Simulation summary

baddeleyite (ZrO2), defect pair of a magnesium dopant on a zirconium site and an oxygen vacancy (Mg_Zr–V_O), charge +1, spin 1/2, on the O site with 3 Zr at a mean 2.09 Å, about C1 symmetry, nucleus: O with 3 Zr at 2.05 to 2.20 Å, 2.6 Å from the atom with the most spin | HSE06 (remark: this charge is never the stable one) | isotropic ¹⁷O hyperfine coupling a: -16.1 MHz | axial ¹⁷O hyperfine coupling b (A∥ = a + 2b): -12.1 MHz | net spin on the atom (in its Voronoi cell): 0.069 electrons | net s spin on the atom (in its PAW sphere): 0.002 electrons | net p spin on the atom (in its PAW sphere): 0.062 electrons
monoclinic HfO2 [P21/c], Sn on Hf's site next to interstitial O, charge +1, spin 1/2, about C1 symmetry, nucleus: O with 1 Sn at 2.05 Å and 2 Hf at 2.07 to 2.15 Å, 3.3 Å from the atom with the most spin | HSE06 | isotropic ¹⁷O hyperfine coupling a: -3.98 MHz | axial ¹⁷O hyperfine coupling b (A∥ = a + 2b): -2.18 MHz | quadrupole coupling eQVzz/h of ¹⁷O: -4.04 MHz | field-gradient asymmetry η: 0.56 | net spin on the atom (in its Voronoi cell): 0.011 electrons | net s spin on the atom (in its PAW sphere): 0.001 electrons
sapphire (Al2O3), bismuth dopant on an aluminum site, charge -1, spin 1/2, about C3 symmetry, nucleus: O with 3 Al at 1.80 to 1.91 Å, 2.6 Å from the atom with the most spin, mean of 3 alike | PBEsol on HSE06 geometries | isotropic ¹⁷O hyperfine coupling a: -49.8 MHz | axial ¹⁷O hyperfine coupling b (A∥ = a + 2b): -7.06 MHz | quadrupole coupling eQVzz/h of ¹⁷O: 2.78 MHz | net spin on the atom (in its Voronoi cell): 0.060 electrons
B1 MgO, defect pair of a fluorine dopant on an oxygen site and an interstitial hydrogen atom (F_O–H_i), charge +1, spin 1/2, about C3v symmetry, nucleus: O with 1 H at 1.92 Å and 6 Mg at 2.08 to 2.16 Å, 1.92 Å from the atom with the most spin, mean of 3 alike | PBEsol on HSE06 geometries (remark: this charge is never the stable one) | isotropic ¹⁷O hyperfine coupling a: -70.4 MHz | axial ¹⁷O hyperfine coupling b (A∥ = a + 2b): -21.4 MHz | quadrupole coupling eQVzz/h of ¹⁷O: -1.04 MHz | net spin on the atom (in its Voronoi cell): 0.133 electrons
HfZrO4 [Pc], Y on Hf's site next to Y on Zr's site, polar orthorhombic phase, Hf and Zr in alternate (001) planes, charge -1, spin 1/2, about C1 symmetry, nucleus: O with 1 Hf at 2.06 Å, 1 Zr at 2.11 Å and 2 Y at 2.20 to 2.98 Å, 2.66 Å from the atom with the most spin | DD-PBE0 on HSE06 geometries (remark: this charge is never the stable one) | isotropic ¹⁷O hyperfine coupling a: -9.21 MHz | axial ¹⁷O hyperfine coupling b (A∥ = a + 2b): -10.1 MHz | quadrupole coupling eQVzz/h of ¹⁷O: 1.44 MHz | net spin on the atom (in its Voronoi cell): 0.059 electrons
hafnon (HfSiO4), defect pair of a boron dopant on a silicon site and a fluorine dopant on an oxygen site (B_Si–F_O), charge -1, spin 1/2, about Cs symmetry, nucleus: O with 1 B at 1.44 Å and 2 Hf at 2.13 to 2.24 Å, 1.44 Å from the atom with the most spin | r²SCAN on HSE06 geometries (remark: this charge is never the stable one; in a test radical the isotropic part was over 25% off the all-electron value) | isotropic ¹⁷O hyperfine coupling a: -49.0 MHz | axial ¹⁷O hyperfine coupling b (A∥ = a + 2b): -5.65 MHz
beta-Ga2O3 [C2/m, monoclinic], defect pair of an aluminum dopant on a gallium site and a beryllium dopant on a gallium site (Al_Ga–Be_Ga), charge 0, spin 1/2, on the Ga site with 4 O at a mean 1.84 Å and the Ga site with 6 O at a mean 2.00 Å, about C1 symmetry, nucleus: O with 1 Be at 1.60 Å and 2 Ga at 1.83 to 1.94 Å, 2.7 Å from the atom with the most spin, the lower in isotropic coupling's size of 2 such | HSE06 | isotropic ¹⁷O hyperfine coupling a: -2.96 MHz | axial ¹⁷O hyperfine coupling b (A∥ = a + 2b): -3.99 MHz | quadrupole coupling eQVzz/h of ¹⁷O: 5.61 MHz | field-gradient asymmetry η: 0.41 | net spin on the atom (in its Voronoi cell): 0.020 electrons | net s spin on the atom (in its PAW sphere): 0.001 electrons
α-quartz SiO2, defect pair of a sulfur dopant on an oxygen site and a tin dopant on a silicon site (S_O–Sn_Si), charge +1, spin 1/2, about C1 symmetry, nucleus: O with 2 Si at 1.62 to 1.63 Å, 3.02 Å from the atom with the most spin | PBEsol on HSE06 geometries | isotropic ¹⁷O hyperfine coupling a: -15.2 MHz | axial ¹⁷O hyperfine coupling b (A∥ = a + 2b): -7.62 MHz | quadrupole coupling eQVzz/h of ¹⁷O: -4.86 MHz | net spin on the atom (in its Voronoi cell): 0.051 electrons
tetragonal GeO2, copper dopant on a germanium site (Cu_Ge), charge +1, spin 2, about C2v symmetry, nucleus: O with 1 Cu at 1.98 Å and 2 Ge at 1.98 to 2.04 Å, 1.98 Å from the atom with the most spin, mean of 2 alike | DD-PBE0 on HSE06 geometries | isotropic ¹⁷O hyperfine coupling a: -24.7 MHz | axial ¹⁷O hyperfine coupling b (A∥ = a + 2b): -29.7 MHz | quadrupole coupling eQVzz/h of ¹⁷O: -11.4 MHz | net spin on the atom (in its Voronoi cell): 0.943 electrons